Compound  Case  Theory  Remark  Result
Ge(100)-(2×1):H with one H per dimer atom  reaction Ge-H* + Hf(NMe2)4 → Ge-NMe2* + HfH(NMe2)3 (Hf(NMe2)4 = tetrakis(dimethylamido)hafnium), 1.28 nm² cell  rev-vdW-DF2//r2SCAN+rVV10  not checked against measurements  ΔE_rxn (separated reactants → adsorbed products) 0.19 eV; net reaction energy with reactants and products at infinite separation 0.79 eV; E_des of the gaseous product 0.60 eV
bare tungsten(110)  reaction [C4H7O]* + MoF6 → F* + [C4H7O]MoF5* at a full inhibitor layer of butanal (bound by butanal → C4H7O* + ½ H2; 4.0 per nm²), 1.48 nm² cell  r2SCAN+rVV10  not checked against measurements  ΔE_rxn (separated reactants → adsorbed products) -1.93 eV
bare platinum(111)  reaction C4H7O* → C3H7* + CO* at a full inhibitor layer of butanal (bound by butanal → C4H7O* + ½ H2; 5.4 per nm²), 1.67 nm² cell  RPBE//r2SCAN+rVV10  r2SCAN+rVV10 missed its lab check on layers' densities and losses; other bonds change too; the products may lie far above their lowest places; the reference surface relaxed to a lower form  reaction energy to the adsorbed products 0.65 eV
bare cobalt(0001)  reaction Ru(EtCp)2 → C14H17Ru* + H* (by C-H scission; Ru(EtCp)2 = bis(ethylcyclopentadienyl)ruthenium) at a full inhibitor layer of trimethoxy(propyl)silane (bound by Si(nPr)(OMe)3 → SiC6H15O3* + ½ H2; 1.4 per nm²), 1.47 nm² cell  r2SCAN+rVV10  not checked against measurements; the inhibitors move aside, over an unknown barrier  ΔE_rxn (separated reactants → adsorbed products) -0.87 eV